| crystal | space group | theory | density of states within about 0.4 eV of the Fermi energy [states/eV per atom] |
|---|---|---|---|
| Hf2Mo3Si | No. 194 | HSE06 hybrid DFT | 0.575 |